## near-interface C_O plus H in an a-SiO2/a-InGaZnO4 stack, z = 2.2 Å into amorphous InGaZnO4, with z = 0 at interface 2
TASK results
remark: one site in one model; one charge is only metastable; the glass itself may hold the carrier; the passivant doesn't stay bonded at the defect; includes a wider rearrangement of the stack; an unsure charge correction; the same calculation in HSE06 missed its lab check
transition level above valence band of amorphous InGaZnO4 (+5/+4): 3.04 eV